DFT results

compound; symmetry; case; functional; mean electronic relative permittivity; long-wavelength refractive index (mean over directions)
Cd2Sn3O8; C2/m; at 3 GPa; r2SCAN+D3(BJ); 3.955; 1.989
monoclinic GaAlSSe₂; Cc; -; AK13; 4.972; 2.230